First-principles data

cubic MgNiPtIn in F-43m
functional: r2SCAN meta-GGA
average Bader volume of Mg: 5.3 Å^3
average Bader volume of Ni: 15.8 Å^3
average Bader volume of Pt: 25.1 Å^3
average Bader volume of In: 16.2 Å^3